Relaxed structures from a DFT study of Ti on Al's site next to Zn on Al's site in AlN (P63mc)

They can include metastable forms, forms that only their symmetry keeps from distorting, and reference structures, such as a clean host or a free molecule. Many lattices were held, and may come from another functional. Learned potentials proposed many of the starting structures, and made any amorphous part.

A supercell with the defect (78 Al, 80 N, 1 Ti and 1 Zn atoms), relaxed in r2SCAN:
160
Lattice="-12.4285 0 0 6.2142 -5.3817 9.9579 -1.5536 13.4542 0" pbc="T T T"
Al -12.429 1.793 0.004
Al -6.213 1.793 0.008
Al -3.108 1.793 0
Al -10.874 4.487 0.005
Al -7.769 4.487 0.005
Al -9.321 7.176 0
Al -12.426 12.56 0.002
Al -9.319 12.556 0.008
N -10.868 -0.894 1.902
N -7.769 -0.898 1.905
N -4.675 -0.885 1.884
N -1.548 -0.894 1.885
N -9.32 1.796 1.894
N -6.216 1.797 1.905
N -3.108 1.79 1.9
N 0 1.793 1.904
N -10.877 4.487 1.906
N -7.766 4.486 1.905
N -4.663 4.474 1.899
N -1.551 4.474 1.899
N -3.107 7.124 1.878
N -9.321 7.178 1.901
N -6.214 7.169 1.886
N -0.001 7.176 1.902
N -10.87 9.869 1.895
N -7.782 9.874 1.882
N -4.708 9.895 1.88
N -1.512 9.89 1.878
Al -10.869 0.903 2.486
Al -7.77 0.898 2.488
Al -4.666 0.901 2.496
Al -1.553 0.9 2.494
Al -9.32 3.586 2.487
Al -6.22 3.584 2.496
Al -3.108 3.581 2.492
Al 0.005 3.582 2.494
Al -1.529 6.249 2.5
Al -10.869 6.277 2.494
Al -7.77 6.276 2.496
Al -4.69 6.252 2.496
Al -9.32 8.973 2.494
Al -6.259 8.959 2.502
Ti -3.107 8.969 2.46
Al 0.034 8.963 2.501
Al -10.871 11.662 2.494
Al -7.768 11.662 2.493
Al -4.675 11.707 2.503
Al -1.547 11.698 2.497
N -3.106 -1.675 4.349
N -6.314 8.909 4.349
N -2.998 8.905 4.33
N -9.321 -1.792 4.392
N -6.214 -1.792 4.391
N 0.001 -1.792 4.388
N -7.77 0.898 4.392
N -4.672 0.914 4.392
N -1.542 0.914 4.391
N 1.557 0.896 4.39
N -9.324 3.583 4.392
N -6.218 3.591 4.395
N -3.107 3.588 4.39
N 0.007 3.588 4.393
N -7.777 6.261 4.393
N -4.661 6.275 4.386
N -1.543 6.26 4.389
N 1.555 6.279 4.392
N -9.336 8.972 4.39
N 0.016 8.971 4.39
Al -7.763 -0.898 4.979
Al -4.657 -0.888 4.981
Al -1.562 -0.887 4.982
Al 1.556 -0.895 4.981
Al -9.321 1.791 4.981
Al -6.218 1.797 4.981
Al -3.108 1.79 4.977
Al 0.005 1.795 4.979
Al -7.773 4.48 4.983
Al -4.662 4.48 4.981
Al -1.55 4.471 4.982
Al 1.557 4.485 4.979
Al -3.101 7.144 4.985
Al -9.318 7.18 4.977
Al -6.225 7.178 4.98
Al 0.003 7.175 4.981
Al -7.769 9.861 4.98
Zn -4.695 9.888 5.007
Al -1.527 9.876 4.987
Al 1.56 9.871 4.986
N -6.215 -3.589 6.883
N 0 -3.591 6.876
N 3.107 -3.587 6.882
N -7.767 -0.899 6.88
N -4.66 -0.894 6.884
N -1.552 -0.894 6.882
N 1.552 -0.901 6.879
N -6.215 1.794 6.882
N -3.108 1.794 6.878
N 0.001 1.793 6.879
N 3.107 1.792 6.887
N -7.771 4.481 6.889
N -4.66 4.487 6.879
N -1.554 4.483 6.878
N 1.555 4.485 6.884
N -9.322 7.178 6.878
N -6.215 7.173 6.881
N -3.105 7.175 6.874
N -0.001 7.177 6.877
N -3.101 -3.591 7.016
Al -6.208 -1.797 7.468
Al -3.106 -1.797 7.482
Al -0.007 -1.796 7.469
Al 3.108 -1.795 7.469
Al -7.763 0.892 7.464
Al -4.659 0.894 7.469
Al -1.556 0.895 7.466
Al 1.549 0.891 7.462
Al -6.21 3.586 7.464
Al -3.108 3.585 7.466
Al -0.003 3.585 7.462
Al 3.105 3.587 7.468
Al -7.766 6.284 7.461
Al -4.662 6.284 7.468
Al -1.554 6.279 7.466
Al 1.554 6.285 7.461
Al -6.21 8.971 7.48
Al -3.11 8.971 7.486
Al 0 8.972 7.469
Al 3.11 8.973 7.468
N -4.672 -4.491 9.387
N -1.539 -4.493 9.388
N 1.554 -4.48 9.365
N 4.659 -4.481 9.367
N -6.212 -1.794 9.371
N -3.107 -1.778 9.388
N -0.002 -1.795 9.37
N 3.107 -1.793 9.37
N -4.662 0.9 9.372
N -1.555 0.899 9.367
N 1.55 0.891 9.363
N 4.665 0.894 9.367
N -6.211 3.587 9.366
N -3.109 3.586 9.363
N -0.005 3.586 9.361
N 3.104 3.587 9.39
N -7.768 6.282 9.363
N -4.659 6.28 9.369
N -1.555 6.278 9.361
N 1.551 6.286 9.361
Al -3.106 -3.587 9.939
Al 3.105 1.774 9.919
Al -1.56 4.487 9.95
Al 1.534 4.497 9.927
Al 4.674 4.494 9.919
Al 3.107 7.182 9.95
Al 1.55 -0.904 9.956
Al 4.663 -0.904 9.956
Al -6.211 1.793 9.956
Al -0.004 1.791 9.95
Al -4.656 4.487 9.954
Al -0.007 7.182 9.951
